Q: What does ωB97M-V//ωB97X-D3(BJ) give for the gas-phase dissociative ionization e⁻ + SF4Br → SF3Br⁺ + F + 2 e⁻ (remark: not checked against measurements; a species has a lower, rearranged form; the neutral has a lower form)?
A: The 0 K thermochemical threshold energy is 11.06 eV.